Simulation summary

When a C atom (in a molecule with no bond to the surface; bonded to 3 H and Hf; C-Hf 2.24 Å) of intact adsorbed HfCp2Me2 on amorphous SiO2 bearing 4.1 OH groups per square nanometer (0.69 nm⁻² coverage) is calculated with HSE06 ΔSCF on r2SCAN+rVV10 geometries (remark: not checked against measurements; one small patch, and a learned potential made the glass; the surface is metastable, as it has a lower form), the core-level C 1s binding-energy shift (relative to C bonded to 3 H and Hf in gaseous HfCp2Me2) is -0.48 eV.